Calculated properties

rhombohedral InTe (space group R3m, #160) was studied in r2SCAN+rVV10, where its relative change in cell parameter a (%) for a relative volume change of 1% equals 0.19 and its percentage change in lattice constant c for a volume change of 1% equals 0.61. rhombohedral Ti2CN (space group R-3m, #166) was studied in r2SCAN, where its relative change in cell parameter a (%) for a relative volume change of 1% equals 0.33 and its percentage change in lattice constant c for a volume change of 1% equals 0.33. monoclinic La3BiO3 (space group C2/m, #12) was studied in r2SCAN, where its relative change in cell parameter a (%) for a relative volume change of 1% equals 0.40, its percent change in lattice parameter b per 1% change in volume equals 0.15 and its percentage change in lattice constant c for a volume change of 1% equals 0.41. Within r2SCAN+U, trigonal TiTaMoO6 (space group P-31c, #163) is found to have a relative change in cell parameter a (%) for a relative volume change of 1% of 0.18 and a percentage change in lattice constant c for a volume change of 1% of 0.63.